First-principles data

ωB97M-V/SMD//B3LYP-D4 run on the aqueous cleavage of the Ga-As bond of Ga(OH)2(H2O)-AsH2 (a cluster model of GaAs) by H3PO4, 6 further explicit waters, etchant at 1 mol/L, a path on which the metal first binds the new group (remark: this method missed its lab check; the metal has fewer neighbors than in many solids, so may react far more easily than its film; the metal may hold too few waters; ωB97M-V's barriers on metals are below measured ones) finished: ΔG‡ component at 25 °C from the electronic energy in vacuum = 94.8 kJ mol⁻¹, ΔΔG‡_solv (continuum model, 25 °C) = -6.3 kJ mol⁻¹, ZPE correction to the activation free energy at 25 °C = -11.2 kJ mol⁻¹, thermal enthalpy term in the activation free energy at 25 °C = -2.7 kJ mol⁻¹, −TΔS‡ at 25 °C = 6.6 kJ mol⁻¹
B3LYP-D4/C-PCM run on hydrolytic Si–N scission mediated by aqueous NH3 in a Si(NH2)3-NH2 cluster representing silicon nitride, 3 further explicit waters, etchant at 1 mol/L, associative path (remark: this method missed its lab check; ωB97M-V's Si-N barriers are far below those from measured etch rates) finished: Gibbs free energy increase at 25 °C between the two points that define the ωB97M-V barrier = 75.5 kJ mol⁻¹
transition-state theory on HSE06-D3(BJ)//r2SCAN+rVV10 run on otherwise clean 1 ML Ge/Si(001)-(2×1), reaction SnH2* → Sn* + H2(g) (elimination from an adsorbed fragment; the group's H leaves with one of its own H atoms) bridging the two atoms of one dimer (Ge and Ge), 2.36 nm² cell (remark: not checked against measurements; the surface rearranged as it relaxed) finished: decadic logarithm of the kinetic constant in 1/s from the starting configuration of the reaction path at 400 °C = 6.4, decadic logarithm of the kinetic constant in 1/s from the starting configuration of the reaction path at 600 °C = 7.9, decadic logarithm of the kinetic constant in 1/s from the starting configuration of the reaction path at 800 °C = 8.9, decadic logarithm of the kinetic constant in 1/s from the starting configuration of the reaction path at 1000 °C = 9.5
r2SCAN on HSE06 geometries run on ZrHfO4 [Pc], C(O)-V(O) associate, polar orthorhombic phase, Hf and Zr in alternate (001) planes, charge -1, spin 1/2, on the O site with 1 Hf and 2 Zr at a mean 2.11 Å and the O site with 2 Hf and 2 Zr at a mean 2.19 Å, about C1 symmetry, nucleus: Hf with 5 O at 2.08 to 2.21 Å and 1 C at 2.12 Å, 3.93 Å from the atom with the most spin (remark: this charge is never the stable one; the isotropic part lacks core polarization) finished: ¹⁷⁷Hf isotropic hyperfine parameter a_iso = 29.4 MHz, ¹⁷⁷Hf anisotropic hyperfine parameter b (A∥ = a + 2b) = 5.26 MHz
r2SCAN+rVV10//rev-vdW-DF2 run on SiCl2N(CH3)2 adsorbed on the Si-terminated (10-11) surface of hexagonal MoSi2 (remark: the same calculation in rev-vdW-DF2 missed its lab check) finished: formation energy, gas references CH4, NH3, SiH4, HCl and H2 = -1.53 eV
B2GP-PLYP-D3(BJ)//ωB97X-D3(BJ) run on gaseous SiCl3(acac), name: (acetylacetonato)trichlorosilane (remark: not checked against measurements) finished: vertical IE = 9.91 eV, AIE (cation is a loosely bound fragment complex) = 8.72 eV, vertical EA = 0.94 eV, adiabatic electron affinity EA_ad = 1.52 eV, anion vertical detachment energy = 1.97 eV
r2SCAN meta-GGA run on amorphous-phase Ga2O3, O atom (bonded to 3 Ga; 2.44 Å from the defect) at interstitial H (charge -1; as a hydroxyl; nearest metals Ga at 2.5 Å, Ga at 2.6 Å, Ga at 2.6 Å, Ga at 2.7 Å and Ga at 3.0 Å) (remark: not checked against measurements; a learned potential made the glass; metals trap two of the electrons, and in HSE06 such forms are almost never as stable as charge +1; without the cell's charged background, about 0.2 eV higher per unit of positive charge; with the core hole its sign may differ) finished: initial-state O 1s core-level binding energy shift relative to the O average in the defect-free film = -1.02 eV, initial-state O 1s core-level binding energy shift relative to the same atom in the defect-free structure = -0.50 eV
RPBE//rev-vdW-DF2 run on cyclo-C(CH2CH3)CH2CH2CH2CH adsorbed on Ir(211) (remark: the same calculation in rev-vdW-DF2 missed its lab check on binding energies) finished: harmonic free energy of adsorption at 10 Pa and 200 °C = 0.55 eV, harmonic free energy of adsorption at 10 Pa and 300 °C = 0.84 eV, harmonic free energy of adsorption at 10 Pa and 400 °C = 1.12 eV